Simulation summary

Calculations on V_Ti^{0} (next to 4 Nb, 4 Pt and 6 Ti) in Ti4Nb3Pt2 (P-3m1, #164) (periodic cell with 36 atoms) with r2SCAN yield an average outward displacement of the defect's nearest neighbors of -0.034 Å and a largest displacement magnitude among host-lattice atoms of 0.189 Å.

With PBEsol, we obtain for a (101) slab of Nb5Al3 (ca. 11 Å thick, outermost niobium exchanged for zirconium) a vacuum work function of 3.86 eV.

With HSE06, we obtain for the (100) surface of Cd3S2Te (Imm2) (8.5 Å film) an electron affinity (EA) of 3.81 eV.

Calculations on Pb_Bi in Ti6ZnBi (P-6m2, #187) (substituted fraction x = 1/6) with PBEsol yield a substitution energy E_sub of 0.18 eV.

With MACE-MPA-0+D3(BJ) (machine-learned potential), we obtain for Mg3HgO2S2 (C2, #5) a volume of 17.6 A^3/atom.

With PBEsol, we obtain for V_Sr^{0} (site 1 of 3) in Sr3CaAg4 (P4/mmm, #123) (periodic cell with 32 atoms) a density of electronic states g(E) within roughly 0.4 eV on either side of the Fermi level of 0.679 states/eV per atom.

With PBEsol, we obtain for Sc_Ca in CaTi2O4 (Cmcm, #63) (substituted fraction x = 1/6) a substitution energy E_sub of 0.41 eV.

Calculations on Se_Sb (next to 1 Al and 3 Ga) in Ga5Al3As6Sb2 (Pm, #6) (substituted fraction x = 1/4) with r2SCAN yield a unit-cell parameter a of 8.201 Å, a length of lattice vector b of 4.097 Å, a c-axis length of 12.20 Å, an average nearest-neighbor distance at the 4-coordinate dopant site of 2.576 Å and a ΔV_atom/V_atom of -0.397 %.

Calculations on the (11-20) surface plane of RbLi2InCl6 (R-3, #148) (slab thickness = 12.7 Å) with HSEsol+SOC yield a calculated VBM–CBM gap of 4.71 eV.

With HSE06, we obtain for Mg_In (site 1 of 2) in super-Cmcm indium antimonide (substituted fraction x = 1/12) (remark: doubtful) a density of electronic states g(E) within roughly 0.4 eV on either side of the Fermi level of 0.260 states/eV per atom.

With r2SCAN, we obtain for V_Hf^{0} (12-fold site) in Hf5Se4 (I4/m, #87) (periodic cell with 27 atoms) a density of electronic states g(E) within roughly 0.4 eV on either side of the Fermi level of 0.491 states/eV per atom.

Calculations on the (11-20) surface plane of Nb2CSb (R-3m, #166) (slab thickness = 11.4 Å) with r2SCAN yield an E_surf of 1.92 J/m2.

Calculations on W4SiSe7 (C2/m, #12) (intermediate pair) with PET-OMat-S (machine-learned potential) (remark: doubtful: it includes the strain energy of another functional's geometry) yield a pair interaction energy E_int (negative values indicate attraction) of -1.216 eV.

Calculations on VHf2S6 (P-31m, #162) with r2SCAN+rVV10 yield a ρ of 5.307 g cm⁻³, an average nearest-neighbor distance of 2.441 Å, a unit-cell parameter a of 6.115 Å, a c-axis length of 5.801 Å and an average nearest-neighbor distance around S (CN = 3) of 2.489 Å.

With HSE06, we obtain for the (100) surface of Sc5Fe (C2/m) (5.1 Å film) a calculated VBM–CBM gap of 0.00 eV.

Calculations on the (100) surface of CoPtNi2 (I4/mmm) (3.6 Å film) with HSE06 yield a total magnetic moment per atom of 1.19 μB/atom.